First-principles data

With HSE06, we obtain for Cs2TiGe3O9 in P63/m a theoretical smallest valence-to-conduction band separation at the same k-point of 5.02 eV, a calculated density of 4.75 g/cm3 and an energy relative to competing phases of -17 meV atom⁻¹.
Calculations on the (10-10) surface of Y2MnRu3 in P63/mmc with r2SCAN yield a work function of 3.15 eV.
With r2SCAN, we obtain for the tetragonal ThRu2Ge2 (105) surface in I4/mmm, tetragonal a surface formation energy of 1.52 J m⁻².
With r2SCAN, we obtain for HfCoSi3 in Cmmm an elastic shear modulus of 100 GPa and an elastic modulus (E) of 251 GPa.